Calculated properties

a mean-field microkinetic model on RPBE//rev-vdW-DF2 (worse than guessing on published processes) run on Pt growth on Pt(111) by thermal ALD, half-cycle A: PtF₆, half-cycle B: (CH₃)₂NNH₂, doses: 10 Pa for 2 s then 100 Pa for 10 s, with 5 s purges (remark: this model missed its lab check; etching; that may be false, as this functional puts deposition too far uphill) finished: net areal density of Pt atoms added per cycle at 200 °C = -4.2 atoms/nm², net areal density of Pt atoms added per cycle at 300 °C = -210 atoms/nm², net areal density of Pt atoms added per cycle at 400 °C = -47000 atoms/nm²